Simulation summary

At the r2SCAN+rVV10 level, ReHg8As7P8 (P1, No. 1) shows an atomic volume of 24 Å³ per atom. At the r²SCAN level, a (110) slab of Nb4Ru intermetallic (C2/m, No. 12) shows a work function of 4.0 eV.